Crystal  Symmetry  Theory  Result
hexagonal V8Li2O5N5  P-6m2  DFT (r2SCAN)  ρ 5.68 g cm⁻³; energy relative to competing phases 33 meV/atom; cohesive energy (E_coh) 5.84 eV per atom; D(EF) 0.14 per eV per atom
monoclinic TcTiLi4O6  C2/m  DFT (r2SCAN)  ρ 4.27 g cm⁻³; cohesive energy (E_coh) 5.28 eV per atom
YCd2  I4/mmm  DFT (r2SCAN)  ρ 7.18 g cm⁻³; energy relative to competing phases 77 meV/atom; cohesive energy (E_coh) 2.39 eV per atom; D(EF) 0.30 per eV per atom
cubic IrCoMnSi  F-43m  DFT (r2SCAN)  ρ 11.23 g cm⁻³; cohesive energy (E_coh) 5.50 eV per atom; D(EF) 0.219 per eV per atom